Cl|Ge2Si3|H at +1% strain with 8×10¹² holes per cm² was studied in VASP (PBE, rigid bands), where its Stark shift of the gap equals 162 meV.
Within our DFT code (PBEsol), Si: the Si(001) surface with 1 B, 1 P and 1 H added, and 1 Si removed, structure 0d777a is found to have an energy from the start of -1.06 eV.
CaLaS2F (space group P4/nmm) was studied in hybrid DFT (HSE06), where its calculated band gap equals 2.21 eV.
Within the study of a defect in HSE06 (on r2SCAN+rVV10's structures), Cl on S's site in RbHS (space group P21/m) is found to have a defect's acceptor level by HSE06, above the valence-band top of 2.40 eV, a defect's deepest level by HSE06, from the nearer band edge of 1.92 eV and a donor level below the conduction-band bottom, by HSE06 of 1.92 eV.
CsAu(IO3)4 (space group C2) was studied in DFT (r2SCAN), where its energy of formation equals -0.45 eV/atom.
Within DFT (r2SCAN), LaPd (space group Fm-3m) (no spin) is found to have a volume of 27.4 Å³/atom.
BaAu(111) surface (space group Pm-3m) was studied in DFT (PBE), where its surface energy equals 0.43 J/m2.
Within an estimate of Eu²⁺'s light (r2SCAN+U ΔSCF and a learned potential's force constants, scaled to measurement), SrSiF6 (space group P42/mcm) is found to have an estimated energy of Eu²⁺'s 5d-4f emission of 3.42 eV.
DyOs2AlC (space group Cmcm) was studied in DFT (r2SCAN), where its density equals 12.28 g/cm³ and its states at Fermi level equals 0.883 per eV per atom.
KLi3O2 (space group C2/m) was studied in DFT (r2SCAN), where its density equals 2.26 g/cm³, its energy above competing phases equals 51 meV/atom and its cohesive energy equals 3.60 eV/atom.
The (10-10) surface of Mg2In (space group P-62m) was studied in DFT (r2SCAN), where its surface energy equals 0.66 J/m2.
Within DFT (PBEsol), the Rh overlayer separated from the (110) face of GaP by 3 silicon planes is found to have a log10 of the density of mid-gap states of 13.33 per eV and cm² and a work of separation of 2.82 J/m².
a crystal of SnSe grown at anion share 1 and a temperature of 490 °C, with sodium doping of 10^17 per cm³ was studied in VASP (PBEsol) (remark: in holes, at the solubility limit), where its log10 of the doping limit per cm³ equals 20.63.
Within hybrid DFT (HSE06), RbBaH3 (space group R-3) is found to have a calculated band gap of 3.80 eV.
BaPd5 (space group P6/mmm) was studied in BEEF-vdW, where its net moment equals 0.00 μB/atom.
NaIr2B2 (space group I4/mmm) was studied in DFT (r2SCAN), where its energy of formation equals -0.31 eV/atom.
Within DFT (PBE), PbTaS2 (space group P-6m2) is found to have a net moment of 0.00 μB/atom.
Within VASP (HSE06 on PBE+U geometries), the magnesium defect in Al6Ga30N36 is found to have a level above the valence edge of 0.4177 eV, a log10 of the hole capture coefficient of -4.61 cm³/s, a DLTS peak temperature of 168 K and a radiative electron capture coefficient of 0.715 10⁻¹³ cm³/s.
NaLiMgSe2 (space group P3m1) was studied in hybrid DFT (HSE06), where its net moment equals 0.00 μB/atom.
Within hybrid DFT (HSE06), GeOF2 (space group Cmcm) is found to have a calculated band gap of 5.55 eV.
LuOCl (space group R-3m) was studied in r2SCAN+rVV10, where its density equals 6.93 g/cm³, its energy above competing phases equals -114 meV/atom and its cohesive energy equals 6.37 eV/atom.
GaZrSe (space group Pnma) was studied in r2SCAN+rVV10, where its density equals 6.91 g/cm³, its energy above competing phases equals 214 meV/atom, its cohesive energy equals 4.82 eV/atom and its states at Fermi level equals 0.39 per eV per atom.
Within DFT (r2SCAN), KErS2 (space group R-3m) is found to have a mean surface energy of the equilibrium shape of 0.46 J/m², a share of the equilibrium shape on its main form of face of 87 %, a flatness of the equilibrium shape of 1, an elongation of the equilibrium shape of 1.01, a sphericity of the equilibrium shape of 0.83 and a formation energy of a 5 nm particle of -2.085 eV per atom.
Within r2SCAN+rVV10, TlCaI3 (space group Pnma) is found to have a volume of 38.7 Å³/atom.
Within G0W0 from r2SCAN, ZnAs2O4 (space group P21/c) is found to have a calculated band gap by G0W0 of 5.81 eV.
Pd8P (space group I4/mmm) was studied in DFT (r2SCAN), where its density equals 11.13 g/cm³, its cohesive energy equals 4.10 eV/atom and its states at Fermi level equals 1.184 per eV per atom.
Within DFT (r2SCAN), ScCoNi (space group P3m1) is found to have a density of 6.63 g/cm³, an energy above competing phases of 24 meV/atom, a cohesive energy of 4.83 eV/atom and a states at Fermi level of 0.67 per eV per atom.
Within r2SCAN+rVV10, BaCdOSe (space group P63mc) is found to have a calculated band gap of 2.10 eV.
Within DFT (r2SCAN), BaIrBe2 (space group R-3m) is found to have an energy of formation of -0.29 eV/atom.
Within DFT (r2SCAN), In3Hf4N3 (space group R-3m) is found to have a net moment of 0.00 μB/atom.
SiO2: α-quartz with 1 B, 2 O and 1 H added, structure 5ce4b1 was studied in our DFT code (PBEsol), where its energy from the start equals -0.17 eV.
Within DFT (r2SCAN), ErZrRu2 (space group P4/mmm) is found to have a volume of 18.0 Å³/atom.